Computed values

| crystal | space group | experiment | method | remark | formation energy per atom [eV/atom] |
|---|---|---|---|---|---|
| Rh5CuAl4 | P4/mmm | - | HSE | doubtful: it includes the strain energy of another functional's geometry | -1.12 |
| triclinic ZnGa2S2Te2 | P1, no. 1 | - | r²SCAN | - | -0.65 |
| rhombohedral Ag2SnSb2 | R-3m, no. 166 | - | rSCAN | doubtful: it includes the strain energy of another functional's geometry | 0.19 |
| trigonal LaZrCo2Pb2 | P-3m1, no. 164 | - | vdW-DF-cx | doubtful: it includes the strain energy of another functional's geometry | -0.31 |
| Mo2Al | Cmcm | - | LDA | - | -0.12 |
| rhombohedral strontium tin oxide (SrSnO3) | R-3, no. 148 | - | r²SCAN | - | -2.42 |
| rhombohedral Ga7P2As2Sb3 | R3m, no. 160 | - | GGA-PBEsol | - | -0.20 |
| cubic CaCdCu4 | F-43m, no. 216 | - | HSE | doubtful: it includes the strain energy of another functional's geometry | -0.13 |
| HfZrTi2Ni4Ge4 | Pm | - | PET-OMat-S (machine-learned potential) | - | -0.70 |
| NbOsAs | F-43m | - | GGA-PBEsol | - | -0.27 |
| trigonal Ti3S2Se2Te2 | P3m1, no. 156 | - | LDA | - | -1.12 |
| Ga4AlP5 | Imm2 | - | r2SCAN-L | doubtful: it includes the strain energy of another functional's geometry | -0.55 |
| monoclinic diyttrium triselenide (Y2Se3) | C2/c, no. 15 | - | optB86b-vdW | doubtful: it includes the strain energy of another functional's geometry | -1.92 |
| orthorhombic ordered Mg0.5Hg0.5Se | Pmn21, no. 31 | - | SCAN+rVV10 | - | -0.75 |
| trigonal Mo2RhAl9 | P312, no. 149 | - | r²SCAN | - | -0.32 |
| cubic BaSrCaFeSe6 | F-43m, no. 216 | - | r²SCAN | - | -1.20 |
| tetragonal YCuMnGe2 | I-4m2, no. 119 | - | r2SCAN+rVV10 | - | -0.59 |
| orthorhombic HfSn2GeO8 | Cmmm, no. 65 | - | r²SCAN | - | -2.34 |
| tetragonal ordered Hf0.5Zr1.5Au | P4mm, no. 99 | - | PET-OMAD-S (machine-learned potential) | - | -0.44 |
| cubic MgIr2Ga | Fm-3m, no. 225 | - | r²SCAN | - | -0.51 |
| cubic WAl | Fd-3m, no. 227 | - | HSE | doubtful: it includes the strain energy of another functional's geometry | -0.04 |
| Bi3SbTe6 | Cm | - | r2SCAN+rVV10 | doubtful: it includes the strain energy of another functional's geometry | -0.22 |
| FeCo2AlC | P4/mmm | - | MACE-MPA-0 (machine-learned potential) | - | -0.23 |
| tetragonal HfTe | I41md, no. 109 | - | MS-PBEl | - | -0.70 |
| orthorhombic Ba4AsBr5 | Immm, no. 71 | - | AM05 | - | -2.17 |
| Ti3TaSe6Te2 | P2/m | - | r²SCAN | doubtful: it includes the strain energy of another functional's geometry | -1.08 |
| NbCoCuAl | F-43m | - | GGA-PBEsol | - | -0.30 |
| Zr3Ti3Si2P | P-62m | - | r2SCAN+SOC | - | -1.02 |
| AuAg | R-3m | Ag0.5Au0.5 (alloy, Fm-3m): formation enthalpy -0.95 kcal/mol (solid solution) | r²SCAN | - | -0.06 |
| KBeP | P-6m2 | - | r²SCAN | - | -0.56 |
| AlZrZn2 | P4/mmm | - | HSE | - | -0.16 |
| Ti6VMoC4 | R3m | - | SevenNet-l3i5 (machine-learned potential) | - | -0.63 |